{"compound": "Al3Sc", "space_group": "Pm-3m", "system": "randomly distributed substitutional S on Al sites, Al-site fraction 4%, overall site fraction 2.9/100", "method": "DFT (PBEsol)", "N(E_F) [states/(eV atom)]": 0.36}
{"compound": "thermal ALD of copper on copper (111) from the amidinate precursor [Cu(iPr-amd)]2 with N2O as the second reactant", "system": "doses: 10 Pa for 2 s then 100 Pa for 10 s, with 5 s purges, iPr-amd: N,N'-diisopropylacetamidinate", "method": "a mean-field microkinetic model on rev-vdW-DF2 (worse than guessing on published processes)", "remark": "this model missed its lab check; the precursor already loosens a ligand as it lands; the model has no sink for the precursor's carbon, so any that stays limits growth; saturation is unsure, as dense layers rebuild the surface; unlimited, CVD-like growth from an endless supply of gas; not yet steady", "net Cu loading per cycle at T = 200 °C [atoms/nm²]": 180}
{"compound": "monoclinic ZrO2", "space_group": "P21/c", "system": "Cl on O's site next to Ga on Zr's site, charge -1, spin 1/2, on the O site with 3 Zr at a mean 2.09 Å, about C1 symmetry, nucleus: Zr with 6 O at 2.12 to 2.29 Å and 1 Cl at 2.51 Å, with the most spin", "method": "DD-PBE0 on HSE06 geometries", "remark": "this charge is never the stable one", "spin density integrated over the atom's Voronoi cell [electrons]": 0.352}
{"compound": "wet-chemical oxidation by aqueous H2SO5 of the Si-Si bond of SiF2-Si on a Si(100)-like edge of a 10-atom Si cage cluster passivated with H", "system": "microsolvated by 3 additional waters, 1 M etchant with its components preassociated, oxidation via a stepwise route", "method": "LC-ωPBE-D3(BJ)/SMD//B3LYP-D4", "remark": "this method missed its lab check", "Gibbs free energy barrier at 25 °C (largest rise from the reactants or any preceding minimum) [kJ mol⁻¹]": 95.6, "log₁₀(k_TST/s⁻¹) per bond (25 °C, [preassociated etchant] = 1 M)": -4.0}
{"compound": "B and La co-doped wurtzite AlN (8.33% and 8.33% of cation sites, respectively)", "system": "zero stress, single Al40B4La4N48 SQS, homogeneous polarization switching via the nonpolar h-BN-like phase", "method": "DFT (PBEsol)", "remark": "not checked against measurements", "ferroelectric switching energy barrier [meV per formula unit]": 259.3, "E_reversed − E_initial (dopants fixed in place) [meV per formula unit]": -5.1, "switched charge density along c divided by two (P_s) [μC/cm2]": 127.8}
{"compound": "Si", "space_group": "Fd-3m", "system": "Ag on an interstitial site at the Frank sessile partial dislocation of interstitial type, Burgers vector 1/3⟨111⟩, line along ⟨110⟩, fault plane (111), core structure: 5/7 ring, with every atom fourfold, one defect per 15.4 Å of line", "method": "HSE06 on r2SCAN geometries", "remark": "the same calculation in r2SCAN missed its lab check", "defect–dislocation binding energy at E_F = E_V + 0.19 eV, positive for attraction [eV]": 0.94, "defect–dislocation binding energy at E_F = E_V + 0.8 eV, positive for attraction [eV]": 1.17}
{"compound": "WSi2", "space_group": "I4/mmm", "system": "freestanding 1.14 nm (110) film, thickness: 5 atomic layers, top-side adsorbate: ordered F at 5.6 atoms/nm², temperature: 300 K, transport direction: [1-10]", "method": "PBEsol + non-self-consistent spin-orbit coupling on rescaled r2SCAN geometries", "remark": "not checked against measurements; functionals differ widely on its moments", "ballistic conductance per unit width at E − E_F = -0.2 eV [G₀/nm]": 5.24, "ballistic conductance per unit width at E − E_F = -0.1 eV [G₀/nm]": 5.62, "ballistic conductance per unit width at E − E_F = +0.1 eV [G₀/nm]": 5.26, "ballistic conductance per unit width at E − E_F = +0.2 eV [G₀/nm]": 5.54}
{"compound": "Ta/N co-doped BaTiO3 perovskite (1 Ta replacing Ti and 1 N replacing O per 8 f.u.)", "system": "minimum-energy configuration among those sampled, fully optimized, Cm symmetry, a ≤ b ≤ c in pseudocubic notation", "method": "r2SCAN+rVV10", "remark": "not checked against measurements; includes local shifts around the defects", "polar displacement parallel to a averaged over titanium sites [Å]": 0.090, "mean polar off-centring of titanium along the b axis [Å]": 0.090, "average Ti polar off-centering along c [Å]": 0.127}
{"compound": "amorphous Ga-Zn oxide (Ga:Zn = 5:1)", "system": "O atom (bonded to 3 Ga; 3.86 Å from the defect) (the higher in shift of 2 such) at an O vacancy (charge 0; the missing O was bonded to 3 Ga; nearest metals Ga at 1.5 Å, Ga at 1.7 Å, Ga at 2.9 Å, Ga at 3.0 Å and Zn at 3.5 Å)", "method": "r2SCAN meta-GGA", "remark": "not checked against measurements; a learned potential made the glass; with the core hole its sign may differ", "initial-state oxygen 1s core-electron binding energy minus its mean value in the film without defects [eV]": 0.24, "initial-state O 1s core-level shift (CLS) from the same atom's binding energy in the pristine structure [eV]": 0.08}
{"compound": "a 6-atom Nb cluster on graphene", "system": "lowest form found, unreacted with the surface", "method": "rev-vdW-DF2", "remark": "the same calculation in r2SCAN+rVV10 missed its lab check", "island binding energy per atom with respect to well-separated adatoms (> 0 if bound) [eV]": 3.29, "dissociation energy for loss of one atom as an isolated adatom [eV]": 4.27, "excess energy per atom relative to the bulk metal [eV]": 2.38, "E_4 + E_2 − E_N (adsorbed clusters, N the total number of atoms) [eV]": 5.47, "E_3 + E_3 − E_N (adsorbed clusters, N the total number of atoms) [eV]": 4.52}
{"compound": "gaseous Zr(NMe2)3(SMe)", "system": "name: tris(dimethylamido)(methanethiolato)zirconium", "method": "binary-encounter-Bethe (BEB) theory on Hartree-Fock orbitals with an ωB97M-V threshold", "remark": "not checked against measurements", "σ_ion (total, electron impact, 8 eV) [Å²]": 0.0402, "σ_ion (total, electron impact, 10 eV) [Å²]": 0.830, "σ_ion (total, electron impact, 12 eV) [Å²]": 2.50, "σ_ion (total, electron impact, 15 eV) [Å²]": 5.61, "σ_ion (total, electron impact, 20 eV) [Å²]": 12.7, "σ_ion (total, electron impact, 30 eV) [Å²]": 23.3}
{"compound": "W(110) with 0.5 ML O in threefold hollows, (2×1)", "system": "band of the W-O stretch of O bonded to Hf and three W (the 3rd highest in wavenumber of 3 such; one mode per cell) at the reacting site after the step HfCl4 → HfCl3* + Cl*, cell covering 1.1 square nanometres", "method": "rev-vdW-DF2", "remark": "not checked against measurements; the product may have lower forms", "IR intensity per cell from the dynamic dipole normal to the surface [km/mol]": 0.3}